Computed values

formula  space group  system  theory  remark  substitution energy E_sub [eV]
Mo2S3Se  R3m  As substituting for Se (site 1 of 2), 1 in 6  r2SCAN+D3(BJ)  -  1.54
RbBrCl₂  R-3m, rhombohedral  I_Br, 1 in every 12 substituted  r2SCAN  -  -0.19
PdFeCl₄  I-4, tetragonal  Cr_Fe, 1 in every 4 substituted  HSE06  -  1.61
Cd₃SnSe₄  I-42m, tetragonal  Al_Sn, 1 in every 4 substituted  r2SCAN  -  -0.70
Nb₄Cu₃  Cmmm, orthorhombic  Co_Cu, 1 in every 12 substituted  HSE06  -  0.52
BaPtGaSn₂  I4mm, tetragonal  K_Ba, 1 in every 5 substituted  HSE06  -  2.03
Ag₄InBi  F-43m, cubic  Al_In, 1 in every 4 substituted  r2SCAN  -  0.66
thortveitite-type Mn2P2O7  C2/m  Au substituting for Mn, 1 in 8  HSE06  not the ground state; doubtful: it includes the strain energy of another functional's geometry  5.88
InGaAl₄Sb₆  Pm, monoclinic  Tl_In, 1 in every 4 substituted  HSE06  doubtful: it includes the strain energy of another functional's geometry  0.69
MgBi2F12  P-1  Cl substituting for F (site 4 of 6), 1 in 24  HSE06+D3(BJ)  doubtful: it includes the strain energy of another functional's geometry  2.27
ordered Hg₀.₅Zn₀.₅S  P-4m2, tetragonal  Ga_Hg, 1 in every 8 substituted  PET-OMat-S (machine-learned potential)  -  -0.94
NbCo₄Ni  F-43m, cubic  Ta_Nb, 1 in every 4 substituted  r2SCAN+rVV10  -  -0.12
Mg₃Au₁₂In  P4/mmm, tetragonal  Ga_Au (site 4 of 5), 1 in every 24 substituted  r2SCAN+D3(BJ)-ATM  doubtful  0.19
Sc₄N₂Te₃  Pnma, orthorhombic  Ca_Sc (9-fold site), 1 in every 16 substituted  r2SCAN+SOC  doubtful: it includes the strain energy of another functional's geometry  1.29
ordered Mg₀.₁₂₅Zn₀.₈₇₅S₀.₈₇₅Se₀.₁₂₅  P3m1, trigonal  As_S (site 6 of 7), 1 in every 21 substituted  r2SCAN  -  2.78
HfTaN  P4/nmm, tetragonal  Bi_Ta, 1 in every 8 substituted  HSE06  doubtful: it includes the strain energy of another functional's geometry  3.35
Ga₄As₃Bi  C2, monoclinic  In_Ga (next to 2 As and 2 Bi), 1 in every 24 substituted  r2SCAN+D4  doubtful: it includes the strain energy of another functional's geometry  0.44
chalcopyrite ZnSnAs2  I-42d  Ag substituting for Zn, 1 in 8  PET-OMAD-S (machine-learned potential)  -  1.14
MnGaGe  P4/nmm, tetragonal  Co_Mn, 1 in every 8 substituted  HSE06  doubtful: it includes the strain energy of another functional's geometry  -0.19
anticotunnite Mg₂Si  -  As_Si, 1 in every 16 substituted  r2SCAN  -  -1.52
Ni₅Al₃  Cmmm, orthorhombic  Pt_Ni (next to 6 Al and 7 Ni), 1 in every 20 substituted  PBEsol  -  -0.57
In₂GaAs₂Sb  P-3m1, trigonal  Ge_Ga, 1 in every 4 substituted  r2SCAN+rVV10  doubtful: it includes the strain energy of another functional's geometry  0.44
ordered HfTa₀.₂₅Nb₀.₇₅N₂  Pm, monoclinic  Zr_Hf (site 3 of 4), 1 in every 8 substituted  SG4  doubtful: it includes the strain energy of another functional's geometry  0.07
Zr₄SnSe₅Te₅  P3m1, trigonal  Sb_Te (site 5 of 5), 1 in every 15 substituted  HSE06+D3(BJ)  -  1.75
InGaPAs  P-4m2  Se substituting for P (next to 4 In), 1 in 8  PBEsol  -  0.13
Al₅Sb₃Te₃  Pm, monoclinic  P_Te (2-fold site), 1 in every 9 substituted  MACE-MPA-0 (machine-learned potential)  -  1.15
In2Ga4As3Sb3  P31m  S substituting for As, 1 in 9  SCAN+rVV10  doubtful: it includes the strain energy of another functional's geometry  -0.06
Y₄ScAs₅  I4/m, tetragonal  Ti_Sc, 1 in every 4 substituted  BEEF-vdW  doubtful: it includes the strain energy of another functional's geometry  1.52
V₃Cr₅  Cmmm, orthorhombic  Nb_V (site 1 of 2), 1 in every 12 substituted  PBEsol  -  0.68
CoO₂  -  Ni_Co in a sheet, 1 in every 12 substituted  HSE06  doubtful: it includes the strain energy of another functional's geometry  0.53
W3Mo5  Im-3m  Pb substituting for Mo (next to 8 Mo), 1 in 20  HSE06  doubtful: it includes the strain energy of another functional's geometry  2.27
double perovskite Ca₃TeO₆  -  As_O (site 2 of 3), 1 in every 24 substituted  MACE-MPA-0 (machine-learned potential)  -  6.30